Simulation summary

The (01$\bar{1}$2) facet of rhombohedral CuCrO$_2$ in #166 (terminated by O over CuCr, from the bulk band edges) was studied in r2SCAN+U, where its ionization energy equals 4.9 eV.
The (102) facet of tetragonal Ba$_2$FeO$_3$F in #129 (terminated by half a layer of O over Fe, half a layer of Ba, O, half a layer of O and F, from the bulk band edges) was studied in r2SCAN+U, where its ionization energy equals 3.9 eV.
Within HSE06 hybrid DFT, the (010) facet of orthorhombic MgZnS$_2$ in #33 (terminated by MgZnS$_2$ over MgZnS$_2$, pattern: 1 of 2 that end so, from the bulk band edges) is found to have an ionization energy of 7.0 eV.
Within HSE06 hybrid DFT, the (210) facet of luzonite-type In$_3$GaAs$_4$ in #215 (terminated by As over 2 In, from the bulk band edges) is found to have an ionization energy of 4.9 eV.
The (101) facet of tetragonal Cu$_2$InAlSe$_4$ in #82 (terminated by Cu over Se, from the bulk band edges) was studied in r2SCAN meta-GGA, where its ionization energy equals 5.2 eV.
The (10$\bar{1}$4) facet of ilmenite-type LiNbO$_3$ (terminated by O over 2 O, from the bulk band edges) was studied in HSE06 hybrid DFT, where its ionization energy equals 8.7 eV.
The (11$\bar{2}$6) facet of rhombohedral MgTi$_2$(PO$_4$)$_3$ in #167 (terminated by O (out of 4 O) over 2 O, O (out of P$_2$O), 2 Ti, PO$_3$, half a layer of Mg, 2 P (out of P$_2$O), 3 O (out of 4 O) and O, from the bulk band edges) was studied in HSE06 hybrid DFT, where its ionization energy equals 5.4 eV.
The (101) facet of tetragonal MgCdSi$_2$P$_4$ in #82 (terminated by half a layer of Cd over P, from the bulk band edges) was studied in r2SCAN meta-GGA, where its ionization energy equals 5.8 eV.
Within r2SCAN+rVV10, the (001) facet of orthorhombic Ga$_2$SnSe$_4$ in #66 (terminated by half a layer of Sn over Se, from the bulk band edges) is found to have an ionization energy of 5.3 eV.
The (130) surface of CaFeOSe in Cmc21 (ending in O over Fe, from the bulk band edges) was studied in r2SCAN meta-GGA, where its ionization energy equals 4.0 eV.
Within HSE06 hybrid DFT, the (11-2) surface of CaSi(PO4)2 in C2/m (ending in O over O, from the bulk band edges) is found to have an ionization energy of 9.0 eV.
The (110) facet of trirutile Al$_2$TeO$_6$ (terminated by 3 O over Al$_4$Te$_2$O$_6$, from the bulk band edges) was studied in HSE06 hybrid DFT, where its ionization energy equals 9.4 eV.
The (10$\bar{1}$) facet of monoclinic Mg$_2$TaN$_3$ in #12 (terminated by Mg$_2$TaN$_3$ over Mg$_2$TaN$_3$, from the bulk band edges) was studied in r2SCAN meta-GGA, where its ionization energy equals 4.5 eV.
Within HSE06 hybrid DFT, the (001) surface of BaTiO3 in C2221 (ending in BaO2 (out of BaO3) over Ti, from the bulk band edges) is found to have an ionization energy of 5.5 eV.
The (112) facet of tetragonal Rb$_2$KScF$_6$ in #87 (terminated by 2 F over F, from the bulk band edges) was studied in HSE06 hybrid DFT, where its ionization energy equals 9.5 eV.
The (101) facet of tetragonal Y$_4$Si$_2$O$_7$S$_3$ in #141 (terminated by half a layer of S over Si, from the bulk band edges) was studied in HSE06 hybrid DFT, where its ionization energy equals 6.1 eV.